## α-cristobalite SiO$_2$(101) slab with 4.9 single Si–OH groups per square nanometer of surface, reaction O-H* + ZrBr4 → O-ZrBr3* + HBr (first ligand exchange), 1.63 nm² cell
RPBE//r2SCAN+rVV10 results
remark: not checked against measurements
E(pre-reaction complex) − E(surface) − E(gas-phase reactant): 0.35 eV
energy of the separated products relative to the separated reactants: 0.28 eV
ΔE$_{rxn}$ (separated reactants → separated products, best site found): 0.25 eV
reaction energy ΔE from non-interacting reactants to adsorbed products, desorption not included: 0.39 eV
desorption energy of the gas-phase product: -0.11 eV